Calculated properties

A C atom (bonded to 3 H and Si; one of 2 alike) of intact adsorbed SiMe2(NMe2)2 on TiO2(001) (anatase, hydroxylated, terminal OH at 4.7 nm⁻²) (0.78 nm⁻² coverage) was studied in r²SCAN ΔSCF on r²SCAN+rVV10 geometries (remark: not checked against measurements; the real surface's full reconstruction is left out; at best metastable, as a reacted form is lower), where its ΔBE(C 1s) relative to C bonded to 3 H and 1 Si in Me2Si(NMe2)2(g) equals -0.38 eV, its initial-state contribution to the C 1s core-level shift relative to C bonded to 3 H and Si in gas-phase SiMe2(NMe2)2 equals 0.74 eV and its C 1s core-level shift due to final-state relaxation (reference: carbon attached to 3 H and one Si in an isolated SiMe2(NMe2)2 molecule) equals -1.12 eV.
Within HSE06 ΔSCF on r²SCAN geometries, the (Be_Al + C_N) complex in w-aluminum nitride (charge 0, atom: Al with 3 N at 1.87 to 1.92 Å and 1 C at 1.93 Å, 1.9 Å from the defect) (remark: such values missed their lab check, which had only other elements) is found to have a ΔE_B(Al 2p) relative to the perfect crystal of -0.38 eV.
A top Ga atom (originally bonded to 3 N and 2 Cl) carrying 2 SCH3 (the surface has 2 Cl fewer) on Cl-covered GaN(0001) having three Cl atoms for each four uppermost Ga (in-plane supercell area: 1.05 nm2) was studied in r²SCAN+rVV10 (remark: a state may be metastable; the polar slab has an unscreened field), where its Bader charge on Ga equals 1.60 e, its Σq_Bader over the ligands equals -0.72 e, its displacement of the Ga atom away from the surface equals -0.05 Å, its shortest bond length between the Ga atom and the surface equals 1.95 Å and its no. of Ga-surface bonds left equals 3.
Within HISS, Nb on Hf's site next to Si on Hf's site in monoclinic HfO2 (P21/c) (net spin 1 μB at charge 0 and 2 μB at charge -1, in a metastable form at charge 0) (remark: the host also self-traps holes; such values missed their lab check) is found to have a photon energy of vertical emission on hole capture at charge -1, if radiative of 3.87 eV and a vertical hole photoionization energy of the defect in charge state 0 of 5.83 eV.
Within r²SCAN+rVV10//rev-vdW-DF2, the reaction TaCp(NH)* + H* → Ta(NH)* + CpH* on N-terminated ε-TaN(10-11) (remark: the same calculation in rev-vdW-DF2 missed its lab check; the saddle has no imaginary mode on a rigid slab; the surface itself rearranges; the saddle is only one stage's, and another may be higher; DFT didn't follow the whole path; the saddle is mainly another motion than the bond's breaking) is found to have an E_act vs. separately adsorbed reactants of 4.06 eV.
The N_O defect in hexagonal lanthanum oxide (P-3m1) (μ_tot(q = +6) = 1 μB, μ_tot(q = +5) = 0 μB, q = +5 in a metastable atomic configuration) was studied in DFT-r2SCAN (remark: it has rearranged away from the named sites; one charge is never the lowest (negative U); an unsure charge correction; one charge would lose its carrier to a band; the host also self-traps holes; such energies were too low in their lab check), where its vertical hole photoionization energy of the defect in charge state +6 equals 1.34 eV.
R3m-structured InGaZnO4 with 4.9×10²⁰ Hf atoms per cubic centimeter in place of 4% of its In atoms (Ga and Zn on distinct layers, neutral supercell dopants, host r2SCAN lattice constants, 3m site symmetry, SOC neglected) was studied in DFT-r2SCAN (remark: not checked against measurements; another form is close in energy, and other methods may prefer it), where its v_doped/v_undoped (band velocity at the Fermi surface, supercell folding corrected) equals 0.99, its fraction of spectral weight remaining in the unfolded band at the Fermi surface (FS) equals 99 %, its site-projected band weight on Hf (Fermi surface) equals 0.4 % and its fraction of the band on the replaced host atom prior to doping, at the Fermi surface equals 1.2 %.
Within DFT-HSE06, an Al vacancy near the interface of Si3N4 on polar Al0.25Ga0.75N surfaces (3.9 Å into Al0.25Ga0.75N from interface 2, N-polarity (000-1) face of Al0.25Ga0.75N touching Si3N4, 4 bonds to N) (remark: one site in one model; a metastable level; the defect moves or rebonds away from this site; this method missed its lab check) is found to have a thermodynamic charge transition level ε(+3/+2) referenced to the Al0.25Ga0.75N valence band maximum of 1.12 eV, an E_C − E_t (+3/+2, Al0.25Ga0.75N) of 2.61 eV, a Fermi level above the amorphous Si3N4 VBM at which charge states +3 and +2 have equal formation energy of 0.69 eV, a separation between the amorphous Si3N4 conduction-band edge and the +3/+2 trap level, E_C − E_t of 3.76 eV, a thermodynamic charge transition level ε(+2/+1) referenced to the Al0.25Ga0.75N valence band maximum of 0.95 eV and an E_C − E_t (+2/+1, Al0.25Ga0.75N) of 2.77 eV.
a pair of neutral Re and Tl atoms in vacuum (state: lowest found, ratio: interaction energy / unscreened nuclear repulsion energy) was studied in scalar-relativistic r²SCAN (remark: not checked against measurements; lacks spin-orbit coupling, which matters here), where its interatomic screening function at 1.2 Å separation equals 0.00197, its interatomic screening function at 1.3 Å separation equals 0.00141, its interatomic screening function at 1.4 Å separation equals 0.00101, its interatomic screening function at 1.5 Å separation equals 0.000719, its interatomic screening function at 1.6 Å separation equals 0.000509 and its interatomic screening function at 1.8 Å separation equals 0.000235.
One impact of a neutral 50 eV Ar atom on H/Si(111) at 1 ML on top Si sites with 7.8 H atoms per nm² swapped for F (straight down the normal, aimed 1.72 Å off the F atom sitting 1.6 Å above the top and 1.72 Å off the Si atom at the top, slab at 0 K) was studied in r²SCAN molecular dynamics (remark: the slab is thin for this impact; one trajectory, not a mean), where its final kinetic energy of the remaining atoms after 539 fs equals 6.49 eV, its potential-energy increase ΔE_p in the final frame, at 539 fs equals 22.65 eV and its dissipated energy E_diss from damping that mimics the surrounding solid (end of run, 539 fs) equals 20.47 eV.
Y on Sn's site in rutile SnO2 (P42/mnm) (net spin 1 μB at charge 0 and 0 μB at charge -1) was studied in DD-r²SCAN (remark: such barriers missed their lab check, and real ones can be far lower), where its electron capture barrier E_b (classical, CCD, initial charge state q = 0) equals 0.36 eV.
The etch step (*N)2(*NH)SiCl + H2O(g) → (*N)2SiCl(OH)···*NH2 (H2O adding across the Si-N back bond (to *NH)) on (0001) face of beta-Si3N4 bearing 6.0 chlorine atoms and 6.0 NH groups per square nanometer (lateral cell size: 1.50 nm²) was studied in HSE06-D3(BJ)//r²SCAN+rVV10 (remark: one edge is a state of the slab's back), where its calculated thin-slab bandgap (before the etch step, surface states included) equals 4.97 eV, its HOMO level of the slab before the etch step (E_vac = 0) equals -7.06 eV, its E_LUMO (slab, before reaction, vs. vacuum) equals -2.09 eV and its calculated thin-slab bandgap (transition state, surface states included) equals 4.97 eV.